First-principles data

| crystal | space group | case | method | result |
|---|---|---|---|---|
| L12 Fe3Ge | - | uniaxial [001] strain of +1% | PBEsol+SOC | calculated E_gap 0.0 eV |
| SnPtS4 | I41md | - | DFT-r2SCAN | atomic volume 21 Å³/atom |